At the HSE06 level, BaB6O4N4 (C2/c) shows an E_form of -2.00 eV/atom.